Calculated properties

formula  case  method  remark  result
amorphous InGaZnO4 (cooled at 3 K/ps)  O atom (neighbours Ga at 1.93 Å (which has 4 O), In at 2.11 Å (5 O), In at 2.20 Å (5 O)), defect-free, quenched sample 6, 1 eV broadening, energy scale calibrated to ZnO's measured peak  r²SCAN with half a core hole  such values missed their lab check; a learned potential made the glass  O K-edge XAS peak position (5th of 5 peaks) 546.1 eV
amorphous mixed oxide of indium, gallium and zinc in the atomic proportions 2:1:2  O atom (neighbours Ga at 1.86 Å (which has 5 O), Zn at 1.89 Å (5 O), Zn at 1.90 Å (4 O); 3.94 Å from the defect) at an O vacancy (charge +2; the missing O was bonded to 3 In and 1 Zn; nearest metals Zn at 2.0 Å, In at 2.2 Å, In at 2.6 Å, Zn at 2.8 Å and In at 3.2 Å), convolved with a 1 eV broadening function, energies calibrated on the observed peak of ZnO  r²SCAN with half a core hole  such values missed their lab check; a learned potential made the glass  O K-edge XAS peak position (5th of 6 peaks) 543.1 eV; O K-edge XAS peak position (6th of 6 peaks) 546.3 eV
amorphous In2O3 (a-In2O3)  O atom (neighbours In at 2.06 Å (which has 5 O), In at 2.08 Å (5 O), In at 2.08 Å (5 O); 2.52 Å from the defect) at an O vacancy (charge +2; the missing O was bonded to 4 In; nearest metals In at 2.4 Å, In at 2.4 Å, In at 2.4 Å, In at 2.5 Å and In at 3.1 Å), convolved with a 1 eV broadening function, energies calibrated on the observed peak of ZnO  r²SCAN with a full core hole  such values missed their lab check; a learned potential made the glass  O K-edge XAS peak position (5th of 5 peaks) 544.2 eV
amorphous In-Zn-O with In:Zn = 1:5  O atom (neighbours Zn at 1.93 Å (which has 4 O), Zn at 2.04 Å (4 O), Zn at 2.07 Å (4 O), In at 2.18 Å (5 O)), quenched structure 3, no defects, broadening of 1 eV, energy axis shifted so the ZnO peak matches experiment  r²SCAN with a full core hole  such values missed their lab check; a learned potential made the glass  O K-edge XAS peak position (5th of 5 peaks) 546.1 eV
amorphous In-Ga-O with In:Ga = 1:2  O atom (neighbours Ga at 1.88 Å (which has 5 O), In at 2.06 Å (6 O), In at 2.17 Å (6 O); 3.12 Å from the defect) at an O vacancy (charge 0; the missing O was bonded to 3 Ga; nearest metals Ga at 1.5 Å, Ga at 1.5 Å, Ga at 2.4 Å, Ga at 3.0 Å and Ga at 3.0 Å), convolved with a 1 eV broadening function, energies calibrated on the observed peak of ZnO  r²SCAN with half a core hole  such values missed their lab check; a learned potential made the glass  O K-edge XAS peak position (5th of 5 peaks) 546.6 eV
amorphous mixed oxide of indium, gallium and zinc in the atomic proportions 1:3:2  O atom (neighbours Ga at 1.87 Å (which has 4 O), Zn at 1.88 Å (3 O), In at 2.07 Å (5 O); 3.83 Å from the defect) at an O vacancy (charge 0; the missing O was bonded to 2 In, 1 Ga and 1 Zn; nearest metals In at 1.8 Å, Zn at 1.9 Å, In at 2.3 Å, Zn at 3.2 Å and Ga at 3.2 Å), convolved with a 1 eV broadening function, energies calibrated on the observed peak of ZnO  r²SCAN with half a core hole  such values missed their lab check; a learned potential made the glass; includes a lasting rearrangement of the glass  O K-edge XAS peak position (5th of 5 peaks) 547.2 eV
amorphous Ga-Zn oxide (Ga:Zn = 1:5)  O atom (of a hydroxyl; neighbours Zn at 1.98 Å (which has 4 O), Zn at 2.07 Å (5 O), Zn at 2.40 Å (5 O); H at 0.977 Å; 0.98 Å from the defect) at interstitial H (charge +1; as a hydroxyl; nearest metals Zn at 2.4 Å, Zn at 2.5 Å, Zn at 2.6 Å, Zn at 2.8 Å and Zn at 2.8 Å), 1 eV broadening, energy scale calibrated to ZnO's measured peak  r²SCAN with half a core hole  such values missed their lab check; a learned potential made the glass  O K-edge XAS peak position (5th of 5 peaks) 546.5 eV
amorphous In-Zn oxide (In:Zn = 1:3)  O atom (neighbours Zn at 1.86 Å (which has 3 O), Zn at 1.95 Å (4 O), Zn at 2.02 Å (4 O), Zn at 2.12 Å (5 O); 2.69 Å from the defect) at an O vacancy (charge +2; the missing O was bonded to 1 In and 3 Zn; nearest metals Zn at 2.2 Å, Zn at 2.4 Å, Zn at 2.4 Å, In at 2.6 Å and Zn at 3.1 Å), 1 eV broadening, energy scale calibrated to ZnO's measured peak  r²SCAN with half a core hole  such values missed their lab check; a learned potential made the glass  O K-edge XAS peak position (5th of 5 peaks) 546.2 eV
amorphous mixed oxide of indium, gallium and zinc in the atomic proportions 2:1:3  O atom (neighbours Ga at 1.87 Å (which has 5 O), Zn at 1.97 Å (4 O), In at 2.18 Å (6 O), In at 2.49 Å (6 O)), quenched structure 6, no defects, broadening of 1 eV, energy axis shifted so the ZnO peak matches experiment  LAK with a full core hole on r²SCAN geometries  such values missed their lab check; a learned potential made the glass  O K-edge XAS peak position (5th of 5 peaks) 546.0 eV